Computed values

Within rev-vdW-DF2, a substitutional Al impurity at a lattice site 4.6 Å beneath the (100) surface of Mo is found to have a perpendicular height of aluminum measured from the outermost atoms of the clean surface of -4.60 Å, a distance of Al from the ideal lattice position of 0.00 Å, a shortest d(Al–Mo) of 2.74 Å, an atoms-in-molecules (AIM) charge of aluminum of 0.93 e and a maximum host-atom displacement of 0.07 Å.

Al in place of one Si atom 2.8 Å below the Si/Ti-terminated C54-TiSi2(131) surface (axes a < b < c) was studied in rev-vdW-DF2, where its perpendicular height of aluminum measured from the outermost atoms of the clean surface equals -2.84 Å, its distance of Al from the ideal lattice position equals 0.04 Å, its shortest d(Al–Si) equals 2.54 Å, its shortest d(Al–Ti) equals 2.61 Å, its atoms-in-molecules (AIM) charge of aluminum equals 0.89 e and its maximum host-atom displacement equals 0.09 Å.

Al-terminated NiAl(100) with one Ni atom replaced by Al at a depth of 4.3 Å was studied in rev-vdW-DF2, where its perpendicular height of aluminum measured from the outermost atoms of the clean surface equals -4.18 Å, its distance of Al from the ideal lattice position equals 0.13 Å, its shortest d(Al–Ni) equals 2.56 Å, its shortest distance from the Al atom to another Al atom equals 2.63 Å, its atoms-in-molecules (AIM) charge of aluminum equals 0.32 e and its maximum host-atom displacement equals 0.28 Å.

substitutional Al at a lattice site 0.7 Å below the stepped Rh(211) surface was studied in rev-vdW-DF2, where its perpendicular height of aluminum measured from the outermost atoms of the clean surface equals -0.68 Å, its distance of Al from the ideal lattice position equals 0.06 Å, its shortest d(Al–Rh) equals 2.59 Å, its atoms-in-molecules (AIM) charge of aluminum equals 1.73 e and its maximum host-atom displacement equals 0.08 Å.

Within rev-vdW-DF2, Al_Mo in MoSi2(110) (tetragonal, Mo/Si termination, site depth 4.6 Å) is found to have a perpendicular height of aluminum measured from the outermost atoms of the clean surface of -4.41 Å, a distance of Al from the ideal lattice position of 0.15 Å, a shortest d(Al–Si) of 2.66 Å, a shortest d(Al–Mo) of 3.07 Å, an atoms-in-molecules (AIM) charge of aluminum of 1.72 e and a maximum host-atom displacement of 0.17 Å.

Within rev-vdW-DF2, Al in place of one Si atom in the top plane of the Si-terminated MnP-type RhSi(011) surface (crystal axes b, a, c in order of increasing length) is found to have a perpendicular height of aluminum measured from the outermost atoms of the clean surface of 0.16 Å, a distance of Al from the ideal lattice position of 0.16 Å, a shortest d(Al–Rh) of 2.46 Å, a shortest d(Al–Si) of 2.58 Å, an atoms-in-molecules (AIM) charge of aluminum of 1.53 e and a maximum host-atom displacement of 0.09 Å.

Within rev-vdW-DF2, a substitutional Al impurity at a lattice site 2.2 Å beneath the (111) surface of Ir is found to have a perpendicular height of aluminum measured from the outermost atoms of the clean surface of -2.16 Å, a distance of Al from the ideal lattice position of 0.02 Å, a shortest d(Al–Ir) of 2.65 Å, an atoms-in-molecules (AIM) charge of aluminum of 2.19 e and a maximum host-atom displacement of 0.04 Å.

Within rev-vdW-DF2, Al in place of one Si atom in the top plane of the Si-terminated CoSi2(111) surface is found to have a perpendicular height of aluminum measured from the outermost atoms of the clean surface of 0.16 Å, a distance of Al from the ideal lattice position of 0.16 Å, a shortest d(Al–Co) of 2.38 Å, a shortest d(Al–Si) of 2.70 Å, an atoms-in-molecules (AIM) charge of aluminum of 1.39 e and a maximum host-atom displacement of 0.05 Å.